| crystal | symmetry | theory | theoretical smallest direct band-gap energy Eg,dir [eV] | bandgap calculated with spin–orbit coupling (SOC) [eV] | theoretical density [g/cm³] | decomposition energy (negative if stable) [meV per atom] |
|---|---|---|---|---|---|---|
| orthorhombic bismuth niobium oxide (Bi3NbO7) | No. 20 | HSE06 | 3.19 | 2.87 | 8.48 | 22 |